crystal & theory & remark & interfacial work of separation [J/m²] \\
\hline
cubic ZrMo2(110)/perovskite CaSnO3(100) stack & r2SCAN+rVV10 & this method failed a lab check: work of separation & 3.85 \\